Simulation summary

formula; case; functional; remark; result
elementary step Rh(cyclo[CCHCHCHCH])(ads) → Rh(ads) + cyclo[CCHCHCHCH](ads) on the Rh(111) surface; -; harmonic transition-state theory on r2SCAN+rVV10//rev-vdW-DF2; "the same calculation in rev-vdW-DF2 missed its lab check on barriers; the slab's lower magnetic state isn't used"; "log10 of the forward rate constant in s⁻¹ (200 °C) 2.2; log10 of the forward rate constant in s⁻¹ (300 °C) 4.0; log10 of the forward rate constant in s⁻¹ (400 °C) 5.3; log10 of the backward rate constant in s⁻¹ (300 °C, per site at unit coverages) 11.4"
dissociation of adsorbed CN into C and N adatoms on Mo(110) with 10.7 preadsorbed O atoms per nm²; slab area 1.12 × 10⁻¹⁴ cm² per cell; harmonic transition-state theory on RPBE//rev-vdW-DF2; "the layer has a lower arrangement that the search missed; the barrier may be far too high, as the path may not begin at the reactant's lowest pose; the surface itself rearranges; the layer rearranges into a higher form than its reference, and a lower one may exist"; "log10 of the forward rate constant in s⁻¹ (200 °C) -5.2; log10 of the forward rate constant in s⁻¹ (300 °C) -2.0; log10 of the forward rate constant in s⁻¹ (400 °C) 0.2"
reaction Ru(cymene)(chd)* → Ru(cyclo[CH2CHCHCHCHCH])(cymene)* + H* on Ru(0001) precovered with 3.8 NH per nm²; 1.59 nm² cell, chd: 1,3-cyclohexadiene, cymene: p-cymene; harmonic transition-state theory on rev-vdW-DF2; "this method missed its lab check on clean surfaces' barriers; may be too fast, as any rise to the separated fragments isn't counted"; "log10 of the forward rate constant in s⁻¹ (200 °C) 5.7; log10 of the forward rate constant in s⁻¹ (300 °C) 7.0; log10 of the forward rate constant in s⁻¹ (400 °C) 7.9"
decomposition of surface-bound CH3C(O)NCH to surface-bound CH3C(O)NC and hydrogen adatom on Ir(111); -; harmonic transition-state theory on RPBE//rev-vdW-DF2; no saddle, as the path falls straight to the products; "log10 of the forward rate constant in s⁻¹ (200 °C) 10.3; log10 of the forward rate constant in s⁻¹ (300 °C) 10.7; log10 of the forward rate constant in s⁻¹ (400 °C) 11.1; log10 of the backward rate constant in s⁻¹ (300 °C, per site at unit coverages) 5.2"
the reaction CH3N* → CH3* + N* on Si/Ti-terminated C54-TiSi2(131) (axes a < b < c); -; harmonic transition-state theory on optB88-vdW//rev-vdW-DF2; the same calculation in rev-vdW-DF2 missed its lab check on barriers; "log10 of the forward rate constant in s⁻¹ (200 °C) -1.5; log10 of the forward rate constant in s⁻¹ (300 °C) 1.1; log10 of the forward rate constant in s⁻¹ (400 °C) 3.0; log10 of the backward rate constant in s⁻¹ (300 °C, per site at unit coverages) -1.5"
*Si3H8 → *SiH3SiH2 + *SiH3 on the Si-terminated (110) facet of Mo3Si; -; harmonic transition-state theory on RPBE//rev-vdW-DF2; "an earlier saddle may be higher; it probably has a faster way to split"; "log10 of the forward rate constant in s⁻¹ (200 °C) 8.5; log10 of the forward rate constant in s⁻¹ (300 °C) 9.3; log10 of the forward rate constant in s⁻¹ (400 °C) 9.9; log10 of the reaction probability per collision from the gas (300 °C) -1.6"